DFT results

Formula & Case & Functional & Remark & ¹⁷O NMR quadrupolar coupling parameter C_Q [MHz] \\
\hline
InGaZnO$_{4}$ in a low-density amorphous state at 4.75 g/cm³ & O atom (bonded to 2 Ga and 1 Zn at 1.86 to 1.94 Å), pristine structure from quench run 7 & r2SCAN with semicore states & such values missed their lab check; a learned potential made the glass & 5.79 \\